{"compound": "InGa5P6", "space_group": "P3m1", "system": "neutral In-on-P antisite (site 5 of 6), 36-atom cell", "method": "DFT (PBE)", "mean outward NN displacement Δr around the defect [angstrom]": 0.197, "largest displacement magnitude among host-lattice atoms [angstrom]": 0.229}
{"compound": "orthorhombic Zn₃S₂Se(100) slab", "space_group": "Imm2", "system": "3.9 Å film", "method": "PBE0@PBE", "theoretical electronic band gap [eV]": 4.60}
{"compound": "orthorhombic Zr₂CoFeIn", "space_group": "Cmmm", "method": "PET-OMat-S (machine-learned potential)", "mean atomic volume [Å³/atom]": 17.4}
{"compound": "KCl", "system": "(110) slab, about 11 Å thick, with Ag for the outermost K", "method": "DFT (PBE)", "mean NN distance [angstrom]": 2.860, "thickness excluding van der Waals radii [angstrom]": 8.513, "nearest-neighbour separation between a substitutional atom and the host film [angstrom]": 2.618}